{"compound": "Ga3Ge2RhSc2Y", "space_group": "Amm2", "method": "r2SCAN meta-GGA", "L* value": 76, "CIELAB a* (+ red, − green)": 2, "CIE 1976 b* coordinate": -4, "CIELAB chroma C*": 5}